Simulation summary

Crystal; Symmetry; Theory; Result
cubic MgTaCo2; Fm-3m, cubic; r2SCAN; magnitude of the Co spin magnetic moment with spin-orbit coupling 1.29 μB
trigonal TlLaSnCl6; P-31c, trigonal; r2SCAN+rVV10; "convex hull distance ΔE_hull 105 meV per atom; atomization energy per atom 3.85 eV/atom; density 3.72 g/cm³; spin-orbit-corrected formation energy per atom -1.838 eV/atom"
monoclinic HfPdGe; P21/m, monoclinic; r2SCAN; "Hf 5d orbital occupancy per atom 3.0; Hf 5d-band center vs. EF (occupied states) -2.89 eV; Pd 4d orbital occupancy per atom 9.2; Pd 4d-band center vs. EF (occupied states) -4.08 eV; Ge 4s orbital occupancy per atom 1.3; Ge 4s-band center vs. EF (occupied states) -9.79 eV"
W2CuAl5; P4/mmm; r2SCAN; "ωp 2.05 eV; rms band velocity at the Fermi level 5.06 ×10⁵ m/s; figure of merit ρ0λ 60.4 ×10⁻¹⁶ Ω m²; lowest plasma frequency ωp 1.79 eV; maximum plasma energy ħω_p 2.49 eV; figure of merit ρλ along the optimal transport axis 39.9 ×10⁻¹⁶ Ω m²"
Y2GeWO8; I-4; r2SCAN+SOC; "VB spin splitting 9 meV; conduction band spin-splitting energy 0.00 meV; k-linear conduction-band spin-splitting coefficient 0.06 eV Å"
hexagonal Sc2Ga3Al; P63/mmc, hexagonal; r2SCAN; formation energy from the elements -0.56 eV/atom
tetragonal YbFe2Si2; I4/mmm, tetragonal; r2SCAN; "average QTAIM charge of Yb 1.44 e; average QTAIM charge of Fe 0.03 e; average QTAIM charge of Si -0.75 e"
Y6Si2BiSe3; C2/m; r2SCAN+rVV10; density of electronic states at εF 0.19 per eV per atom